Computed values

Cd<sub>4</sub>MgSTe<sub>4</sub> (R3m, #160)
functional: r²SCAN
remark: without LO-TO splitting
highest-frequency Γ mode without LO–TO splitting: 279 cm-1

HfO<sub>2</sub> (P4<sub>2</sub>/nmc, #137)
functional: r²SCAN
remark: without LO-TO splitting
highest-frequency Γ mode without LO–TO splitting: 688 cm-1
lab value: HfO2 (monoclinic, P21/c): highest zone-centre phonon 774 cm⁻¹ (highest Raman-active mode, Raman spectroscopy)